DFT results

Sr2Cu3AgSb4 (P-4m2) / r2SCAN meta-GGA / unscreened plasma energy of free electrons 4.39 eV / least unscreened plasma energy over polarisations 2.37 eV / lowest plasmon 13.11 eV / sunlight absorbed by an opaque piece 50 % / daylight through a 10 nm film 33 % / width of hyperbolic range 0.59 eV
MgIrCu (Imma) / r2SCAN meta-GGA / unscreened plasma energy of free electrons 4.68 eV / least unscreened plasma energy over polarisations 3.72 eV / lowest plasmon 17.12 eV / plasmonic quality −ε1/ε2 at 633 nm 0.22 / sunlight absorbed by an opaque piece 38 % / daylight through a 10 nm film 26 %
NiIrPt₆ (I4/mmm) / r2SCAN meta-GGA / unscreened plasma energy of free electrons 5.49 eV / least unscreened plasma energy over polarisations 4.62 eV / plasmonic quality −ε1/ε2 at 633 nm 0.83 / sunlight absorbed by an opaque piece 22 % / daylight through a 10 nm film 15 % / width of hyperbolic range 0.00 eV
Hf₂FeRh (P4/mmm) / r2SCAN meta-GGA / unscreened plasma energy of free electrons 4.76 eV / least unscreened plasma energy over polarisations 4.37 eV / lowest plasmon 13.11 eV / sunlight absorbed by an opaque piece 44 % / daylight through a 10 nm film 25 % / width of hyperbolic range 0.00 eV
LiSn (P2/m) / r2SCAN meta-GGA / unscreened plasma energy of free electrons 6.59 eV / least unscreened plasma energy over polarisations 4.44 eV / lowest plasmon 13.18 eV / plasmonic quality −ε1/ε2 at 633 nm 0.69 / sunlight absorbed by an opaque piece 25 % / daylight through a 10 nm film 21 %
Ti2NiIrCu2Ga2 (P-4m2) / r2SCAN meta-GGA / unscreened plasma energy of free electrons 3.22 eV / least unscreened plasma energy over polarisations 3.10 eV / lowest plasmon 15.75 eV / sunlight absorbed by an opaque piece 49 % / daylight through a 10 nm film 23 % / width of hyperbolic range 0.00 eV
Co₄IrGa₅ (P4/mmm) / r2SCAN meta-GGA / unscreened plasma energy of free electrons 4.37 eV / least unscreened plasma energy over polarisations 3.05 eV / lowest plasmon 20.26 eV / sunlight absorbed by an opaque piece 47 % / daylight through a 10 nm film 29 % / width of hyperbolic range 0.00 eV
Y₄ScRu₅ (P4/mmm) / r2SCAN meta-GGA / unscreened plasma energy of free electrons 6.53 eV / least unscreened plasma energy over polarisations 5.97 eV / lowest plasmon 10.87 eV / sunlight absorbed by an opaque piece 40 % / daylight through a 10 nm film 38 % / width of hyperbolic range 0.00 eV
Sc₆C₂Bi₃ (I4/mmm) / r2SCAN meta-GGA / unscreened plasma energy of free electrons 1.74 eV / least unscreened plasma energy over polarisations 0.79 eV / lowest plasmon 15.79 eV / sunlight absorbed by an opaque piece 59 % / daylight through a 10 nm film 32 % / width of hyperbolic range 0.00 eV
SrMg₂Ag₄ (I4/mmm) / r2SCAN meta-GGA / unscreened plasma energy of free electrons 5.43 eV / least unscreened plasma energy over polarisations 5.34 eV / lowest plasmon 7.77 eV / plasmonic quality −ε1/ε2 at 633 nm 1.8 / sunlight absorbed by an opaque piece 23 % / daylight through a 10 nm film 38 %
HfTi5C4 (C2/m) / r2SCAN meta-GGA / unscreened plasma energy of free electrons 2.22 eV / least unscreened plasma energy over polarisations 1.77 eV / lowest plasmon 21.13 eV / sunlight absorbed by an opaque piece 49 % / daylight through a 10 nm film 31 % / width of hyperbolic range 0.00 eV
HfMo₂Be₉ (R3̄m) / r2SCAN meta-GGA / unscreened plasma energy of free electrons 2.21 eV / least unscreened plasma energy over polarisations 2.14 eV / lowest plasmon 20.49 eV / sunlight absorbed by an opaque piece 40 % / daylight through a 10 nm film 16 % / width of hyperbolic range 0.00 eV
Y2Mg3Ni2 (C2/m) / r2SCAN meta-GGA / unscreened plasma energy of free electrons 3.99 eV / least unscreened plasma energy over polarisations 3.36 eV / lowest plasmon 12.18 eV / plasmonic quality −ε1/ε2 at 633 nm 0.52 / sunlight absorbed by an opaque piece 35 % / daylight through a 10 nm film 30 %
SmAu₂Si₂ (I4/mmm) / r2SCAN meta-GGA / unscreened plasma energy of free electrons 5.15 eV / lowest plasmon 15.26 eV / interband onset 0.31 eV / sunlight absorbed by an opaque piece 45 % / daylight through a 10 nm film 25 % / width of hyperbolic range 0.00 eV
MoFeNi₂ (I4/mmm) / r2SCAN meta-GGA / unscreened plasma energy of free electrons 4.15 eV / least unscreened plasma energy over polarisations 4.07 eV / lowest plasmon 15.27 eV / sunlight absorbed by an opaque piece 38 % / daylight through a 10 nm film 12 % / width of hyperbolic range 0.00 eV
MgAu₆In (I4/mmm) / r2SCAN meta-GGA / unscreened plasma energy of free electrons 7.72 eV / least unscreened plasma energy over polarisations 7.14 eV / plasmonic quality −ε1/ε2 at 633 nm 1.4 / sunlight absorbed by an opaque piece 22 % / daylight through a 10 nm film 37 % / width of hyperbolic range 0.00 eV